formula, symmetry, system, method, remark, result
the reaction CH3OH* → CH2OH* + H* on Ru(10-11), -, -, harmonic transition-state theory on rev-vdW-DF2, this method missed its lab check on barriers, "log10(kf/s⁻¹) at 200 °C 7.8; log10(kf/s⁻¹) at 300 °C 8.5; log10(kf/s⁻¹) at 400 °C 9.0; lg(k_rev/s⁻¹) at 300 °C, site-normalised, unit coverages 4.5; log10 of the reactive sticking coefficient at 300 °C -0.8"
(101) surface of α-cristobalite SiO2 with a single-silanol density of 4.9 nm⁻², -, "Br atom (bonded to Hf; accepting an H bond from O; one of 4 alike) of intact adsorbed HfBr4, coverage = 0.61/nm2", HSE06 ΔSCF on r2SCAN+rVV10 geometries, not checked against measurements, Br 3d5/2 CLS vs. Hf-bonded Br in gas-phase HfBr4 -1.68 eV
isolated slab with 6 metal-atom layers built from bulk P21/c ZrO2 in the (-111) orientation, -, "bare, doped with 1 Ge for Zr per 44 Å² cell, dopants in the outermost cation layer", r2SCAN+rVV10, not checked against measurements; the k-mesh can miss a band edge, "ionization energy (IE) on the side nearer the dopant atoms 6.72 eV; E_vac − E_VBM at the far surface 6.86 eV; surface electron affinity on the side of the slab closer to the dopants 2.83 eV; electron affinity (E_vac − EC), far face 2.96 eV; computed Eg (counting any surface states) 3.9 eV"
Y2MgGe2, No. 127, geometry optimized at the r²SCAN level, r2SCAN + Boltzmann transport with a constant relaxation time, this method missed its lab check on Hall coefficients for a constant mean free path, "ordinary Hall coefficient R0 at 295 K in a weak field parallel to a (negative for electron-like carriers) -1.98 ×10⁻¹⁰ m³/C; ordinary Hall coefficient R0 in the low-field limit (T = 295 K, H ∥ c, negative for electrons) 19.0 ×10⁻¹⁰ m³/C; orientationally averaged weak-field ordinary Hall coefficient at 295 K 5.03 ×10⁻¹⁰ m³/C"
an O vacancy in amorphous InGaZnO4 (cooled at 3 K/ps), -, 168-atom sample no. 3, r2SCAN + transition-state theory, a learned potential made the glass; not checked against measurements, "diffusion activation energy of the defect (charge state +2, 100–400 °C) 1.18 eV; lg(D0 / cm² s⁻¹), charge state +2, Arrhenius fit over 100–400 °C -1.8"
P at the Σ7 symmetric tilt grain boundary of bcc Mo with boundary plane (321) and tilt axis [-111], -, 1 solute atom per 0.93 nm², r²SCAN, not checked against measurements, "E_seg^FS (substitutional site in bulk Mo → most stable site on either fracture surface, negative = bound) -2.78 eV"
Pca2_1 HfO2 (101) slab in vacuum (3 cation layers), -, "polar axis ∥ c, adsorbate-free, P+ and P− faces refer to the as-cut slab", LDA on r2SCAN+rVV10 geometries, "not checked against measurements; the film left that phase as it relaxed, and what it became depends on the search", "slab energy in excess of the bulk crystal divided by the total area of both surfaces 1.890 J m⁻²; energy with respect to the bulk monoclinic (P21/c) phase 1479.4 meV per cation; difference in vacuum energy level, positively poled face minus negatively poled face 0.00 eV"
amorphous Al2O3 with 7.2 OH per nm², -, "reaction Mo(CO)6 → Mo(CO)5* + CO at a full inhibitor layer of bis(dimethylamino)dimethylsilane (bound by SiMe2(NMe2)2 + H* → SiC4H12N* + C2H7N; 1.8 per nm²), 1.11 nm² cell, gas at 10 Pa", transition-state theory on optB88-vdW//r2SCAN+rVV10, not checked against measurements; one patch of a glass that a learned potential made; the slab has a lower form; with estimated vibrations, "Arrhenius activation energy of the reaction from the adsorbed state at 250 °C 1.51 eV; log10 of the rate constant from the adsorbed state in s⁻¹ at 250 °C -3.0; decadic logarithm of the reverse reaction rate constant, k in s⁻¹, at 250 °C 6.6; log10 of the probability of reaction per gas-surface collision at 250 °C -13.6"
adsorbed layer of P atoms on Rh(111), -, lateral cell area: 1.01 nm², rev-vdW-DF2, -, "adlayer formation energy per adsorbate at 1.0/nm², with gaseous PH3 and H2 as reference states -2.26 eV; adlayer formation energy per adsorbate at 4.0/nm², with gaseous PH3 and H2 as reference states -2.23 eV; adlayer formation energy per adsorbate at 6.0/nm², with gaseous PH3 and H2 as reference states -2.17 eV; adlayer formation energy per adsorbate at 7.9/nm², with gaseous PH3 and H2 as reference states -2.03 eV; adlayer formation energy per adsorbate at 9.9/nm², with gaseous PH3 and H2 as reference states -1.74 eV; adlayer formation energy per adsorbate at 11.9/nm², with gaseous PH3 and H2 as reference states -1.47 eV"
anatase (TiO2), -, "Ni_Ti, lowest-energy configuration for each charge state", DD-r2SCAN, the supercell may bias an open shell's anisotropy; not checked against measurements, "minimum principal component of the elastic dipole tensor, charge state -2, Fermi level at the valence band maximum (positive for expansion) -0.3 eV; intermediate principal value of the force dipole tensor (elastic dipole, positive for dilation of the crystal) in the -2 charge state, EF at the valence band top 8.4 eV; largest elastic dipole eigenvalue at charge -2, Fermi energy at the valence-band maximum (positive if the lattice expands) 8.4 eV"
Si, Fd-3m, "Ge on Si's site at the Lomer edge dislocation, Burgers vector 1/2⟨110⟩, line along ⟨110⟩, glide plane (001), core structure: 5/7 ring, one defect per 15.4 Å of line", r²SCAN, the crystal between the cell's cores is strongly sheared, "dNN(Ge) at the dislocation core, q = 0 2.46 Å; q_Löwdin(Ge) at the dislocation core, defect charge q = 0 -0.06 e; distance from the dislocation core center to the most stable site, q = 0 3.1 Å; excess Voronoi cell volume in the defect-free core at its preferred segregation site (charge state 0) 20.7 %"
wurtzite AlN, P63mc, "W on Al's site, charge +3, no free-carrier scattering, 1e20 defects/cm³", r2SCAN + T-matrix and Boltzmann transport, this method missed its lab check on dopants that give free carriers, mean phonon-defect scattering rate at 2 THz (mass perturbation only) 7.1 ns⁻¹; mean phonon-defect scattering rate at 3 THz (mass perturbation only) 120 ns⁻¹; mean phonon-defect scattering rate at 4 THz (mass perturbation only) 550 ns⁻¹; mean phonon-defect scattering rate at 6 THz (mass perturbation only) 89 ns⁻¹; mean phonon-defect scattering rate at 8 THz (mass perturbation only) 56 ns⁻¹; mean phonon-defect scattering rate at 12 THz (mass perturbation only) 76 ns⁻¹
"PH3 on (2×1) Si0.5Ge0.5(100) with the dimer dangling bonds saturated by chlorine, one Cl per dimer atom", -, "adsorbed without dissociation, 0.82/nm²", r2SCAN+rVV10, one random arrangement of the alloy, "q_ads (Bader, net) 0.01 e; vacuum level shift ΔE_vac due to adsorption 0.02 eV"
the reaction CH2NH* → CH2N* + H* on Si-terminated Mo3Si(110), -, -, harmonic transition-state theory on optB88-vdW//rev-vdW-DF2, the same calculation in rev-vdW-DF2 missed its lab check on barriers, "log10(kf/s⁻¹) at 200 °C 0.9; log10(kf/s⁻¹) at 300 °C 3.0; log10(kf/s⁻¹) at 400 °C 4.6; lg(k_rev/s⁻¹) at 300 °C, site-normalised, unit coverages 3.8; log10 of the reactive sticking coefficient at 300 °C -1.0"
gas-phase electron-impact dissociative ionization e + HfOBr → HfO⁺ + Br + 2e, -, -, PBE0-D3(BJ)//ωB97X-D3(BJ), not checked against measurements, thermochemical threshold at 0 K 11.50 eV
adsorbed NHNH on Ir(111) with preadsorbed F at 13.6 atoms/nm², -, lateral cell area: 1.03 nm², r2SCAN+rVV10//rev-vdW-DF2, the same calculation in rev-vdW-DF2 missed its lab check on clean surfaces, chemisorption or physisorption energy (negative if bound) -3.84 eV; adsorption energy difference from the bare surface (positive if weaker) -1.44 eV
organosilicate glass (SiCOH) with CH3/Si = 2/3 (Si27C18O45H54 model), -, "one CH4 molecule, solute at rest in its lowest-energy site in one amorphous cell, centred 3.05 Å from the nearest atom of the solute-free host, minimum solute–host separation r(H–H) = 2.53 Å", r2SCAN+rVV10, the glass is a bond-switching model, atoms-in-molecules (AIM) net molecular charge 0.00 e; internuclear distance of the longest bond in the molecule 1.092 Å; displacement of the most displaced atom of the amorphous host 0.30 Å; strain energy E_strain of the host glass 0.01 eV